We ran rSCAN on an atomically thin sheet of Hf2TiS6 [C2/m] (1L) and found that its electron affinity χ is 5.69 eV.
We ran RPBE+D3 on a sheet of BiSb3Se2Te4 [Cm] (2 layers) (remark: doubtful) and found that its electron affinity χ is 4.28 eV.